Calculated properties

(121)-oriented Co4Pt surface (space group I4/m)
functional: r2SCAN meta-GGA
work function: 5.0 eV

(116)-oriented CaCo2Ge2 surface (space group I4/mmm)
functional: r2SCAN meta-GGA
work function: 3.8 eV

(114)-oriented Fe3Pd13 surface (space group P4/mmm)
functional: r2SCAN meta-GGA
work function: 5.0 eV

(011)-oriented TiV2C2 surface (space group Immm)
functional: r2SCAN meta-GGA
work function: 3.4 eV

(111)-oriented L12 FePd3 surface (space group Pm-3m)
functional: r2SCAN meta-GGA
work function: 4.9 eV

(100)-oriented rock-salt zirconium mononitride surface (space group Fm-3m)
functional: r2SCAN meta-GGA
work function: 2.1 eV
experiment: ZrN (Fm-3m): work function 3.9 eV

Ti2AlN (space group P63/mmc), (10-10) surface
functional: r2SCAN meta-GGA
work function: 4.0 eV

(001)-oriented ScMgNb surface (space group P4/nmm)
functional: r2SCAN meta-GGA
work function: 3.4 eV